Simulation summary

compound	system	functional	remark	activation barrier from the separately adsorbed reactants [eV]
the reaction Ru(EtCp)(dmpd)* + O* → Ru(dmpd)* + cyclo[C(CH2CH3)(O)CHCHCHCH]* on Ru(10-15)	dmpd: 2,4-dimethylpentadienyl	r2SCAN+rVV10//rev-vdW-DF2	the same calculation in rev-vdW-DF2 missed its lab check; the saddle is only one stage's, and another may be higher; a lower path, on which other bonds change too, may exist; the barrier may be far too high, as the path may not begin at the reactant's lowest pose; DFT didn't follow the whole path	2.92
surface reaction Al(CH$_{3}$)$_{3}$Cl(ads) + MoO$_{2}$Cl(ads) → Al(CH$_{3}$)$_{2}$Cl(ads) + MoO$_{2}$(CH$_{3}$)Cl(ads) on Mo(111)	-	rev-vdW-DF2	this method missed its lab check; close to its periodic image, so may depend on the cell's size; the barrier may be far too high, as the path may not begin at the reactant's lowest pose; only an estimate, as no saddle converged; further bonds break past the saddle	0.90